DFT results

Formula, Symmetry, Theory, Magnetic moment per atom [μB per atom]
Pb3Pd2Ba, No. 191, DFT-r2SCAN, 0.00
Os2SrO6, No. 155, DFT-r2SCAN, 0.00
Ag2CsAs, No. 141, HSEsol, 0.00
cubic perovskite OsNaO3, -, DFT-r2SCAN, 0.00